Compound  Symmetry  System  Method  Remark  Result
bare Co(0001) surface  -  ordered monolayer of the carboxylic acid C8H8O2 (R-COOH → RCOO* + ½ H2, R = benzyl), 2-molecule cell, 4.76 molecules/nm²  rev-vdW-DF2  not checked against measurements; uncertain by about 0.2 μB  change in the ferromagnetic slab's spin magnetic moment on monolayer formation 0.0 μB per molecule
zirconium carbide  No. 225  Sn diffusion by exchange with a vacancy, replacing zirconium, with a zirconium-site vacancy as its partner  r2SCAN  -  Bader charge on Sn at the saddle point 1.04 e; local magnetic moment on Sn in the transition state 0 μB; relaxation volume at the saddle point 6.6 Å^3; shortest Sn-C interatomic distance at the saddle point 2.26 angstrom
homogeneous gas-phase protolytic reaction between MoO2I2 and H2O2 producing MoO2(OOH)I and HI  -  -  ωB97X-D3(BJ)  -  entropy of activation at 298 K with respect to the free reactants (singlet channel, 1 bar standard state) -172.7 J/(mol K); ZPE contribution to ΔH‡ relative to the separated reactants on the singlet surface -9.6 kJ mol⁻¹
amorphous Ga2O3  -  Ga atom (bonded to 5 O at 1.86 to 2.19 Å), pristine, quenched model 6  LAK on r²SCAN geometries  such values missed their lab check; a learned potential made the glass  ⁷¹Ga NMR quadrupolar coupling parameter C_Q 9.4 MHz
the reaction Ru(acac)3* → Ru(CH3C(O)CHC(CH2)O)(acac)2* + H* on Ru(10-15) precovered with 8.9 H per nm²  -  1.69 nm² cell, acac: acetylacetonate  harmonic transition-state theory on RPBE//rev-vdW-DF2  may be too fast, as any rise to the separated fragments isn't counted; the reactant is unbound in this method, so this means little  log10 of the forward rate constant in s⁻¹ at 200 °C 12.4; log10 of the forward rate constant in s⁻¹ at 300 °C 12.4; log10 of the forward rate constant in s⁻¹ at 400 °C 12.5
monoclinic HfO2  P21/c  La on Hf's site next to Zr on Hf's site, charge +1, spin 1, about C1 symmetry, nucleus: O with 2 Hf at 2.05 to 2.11 Å, 1 O at 2.10 Å and 1 La at 2.34 Å, 3.36 Å from the atom with the most spin  r²SCAN on HSE06 geometries  -  ¹⁷O quadrupole coupling constant -7.37 MHz; local spin population from Voronoi analysis 0.462 electrons
stibnite (antimony trisulfide)  -  Mo_Sb center, Wyckoff position 4c, coordinated by 5 S at an average distance of 2.70 Å  DD-RSH-CAM  a charge may not be stable  luminescence band width at 300 K for capture of an electron by the defect with charge +1 0.32 eV
protolytic cleavage of a ligand from IrCl3 by HN(CH3)2 yielding Ir(N(CH3)2)Cl2 and HCl in the gas phase  -  -  ωB97M-V//ωB97X-D3(BJ)  -  tunneling factor κ from the Eckart model at 100 °C for the triplet pathway's highest transition state 1; tunneling factor κ from the Eckart model at 200 °C for the triplet pathway's highest transition state 1; tunneling factor κ from the Eckart model at 300 °C for the triplet pathway's highest transition state 1; tunneling factor κ from the Eckart model at 400 °C for the triplet pathway's highest transition state 1
reaction Al(Cp)* → Al* + (Cp)* on Al-terminated NiAl(100)  -  -  harmonic transition-state theory on optB88-vdW//rev-vdW-DF2  the same calculation in rev-vdW-DF2 missed its lab check on barriers; the barrier may be far too high, as the path may not begin at the reactant's lowest pose  300 °C reverse rate constant per site at unit coverages, log10(k/s⁻¹) -0.5; base-10 logarithm of the reactive sticking coefficient at 300 °C 0.0
homogeneous gas-phase protolytic reaction between SiH2I2 and HBr producing SiHBrI2 and H2  -  -  r²SCAN-D4//ωB97X-D3(BJ)  -  enthalpy of reaction at 298 K -76.7 kJ mol⁻¹
cubic Y2O3  Ia-3  Au migration by the interstitial mechanism, path: the lowest for long-range travel, charge +1  r2SCAN  not checked against measurements  ΔP_min, lowest principal value of the transition-state elastic dipole tensor less the orientational average of the ground-state one (P > 0 for expansion) -5.1 eV; intermediate principal component of the activation elastic dipole, saddle point minus orientation-averaged ground state (positive if it expands the crystal) 0.0 eV; ΔP_max, largest principal elastic dipole of the transition state after subtracting the orientation-averaged ground-state dipole (positive for dilatation of the crystal) 1.4 eV
antiparallel bilayer of CdI2-type ZnCl2 on HfS2 with AbC AcB stacking  -  atomic planes listed from the bottom, A/B/C for anions, layers strained to share one in-plane unit cell  optB86b-vdW  not checked against measurements  VB edge position relative to E_vac on the upper side -6.332 eV; CBM energy referenced to the top-surface vacuum level -5.250 eV
amorphous InZnO_x (In/Zn = 2/1)  -  O atom (bonded to 3 In; 2.56 Å from the defect) at an O vacancy with one H 3.1 Å away (charge -1; as H on metal; the missing O was bonded to 3 In; the metals nearest to the vacant site are In at 1.5 Å, In at 2.1 Å, In at 2.4 Å, Zn at 2.4 Å and In at 3.6 Å)  LAK on r²SCAN geometries  such values missed their lab check; a learned potential made the glass; it may ionize in a larger cell; metals trap two of the electrons, and in HSE06 such forms are almost never as stable as charge +1; includes a lasting rearrangement of the glass  ¹⁷O quadrupolar coupling constant C_Q 5.19 MHz
NH3-assisted hydrolysis of the Si–O bond in the silicon oxynitride cluster model Si(NH2)(OH)2-OSiH3 in aqueous solution  -  explicit solvation by 3 further H2O, 1 mol dm⁻³ etchant, by an associative mechanism  PBE0-D3(BJ)/SMD//B3LYP-D4  this method missed its lab check; probably overstates the barrier, as another protonated group would leave first  Gibbs free energy barrier at 25 °C (largest rise from the reactants or any preceding minimum, including off-path minima) 55.7 kJ mol⁻¹; log10 of the per-bond transition state theory rate in s⁻¹ at 25 °C in 1 M etchant 3.0
O at an interstitial site near the interface between the WS2 monolayer and its amorphous HfO2 overlayer  -  0.1 Å into the monolayer WS2 from interface 1, bonded to 1 S at charge 0, bonded to 1 H + 1 Hf at charge -2  TASK  one site in one model; the defect moves or rebonds away from this site; the same calculation in HSE06 missed its lab check  effective Hubbard correlation energy U of the defect at charge -1 -1.62 eV
Hf0.5Zr0.5O2, tetragonal, S.G. P42/nmc, 6.25% of cation sites occupied by Sn  -  film constrained in plane to the (111) net of the polar phase, biaxially strained by +2%, own lowest-energy orientation, alloy modeled by one Hf15Zr15Sn2O64 SQS  r²SCAN+rVV10  this method missed its lab check; the tetragonal cell is distorted, and is tetragonal only on average  relative energy with respect to the ferroelectric Pca2_1 film 26.0 meV per formula unit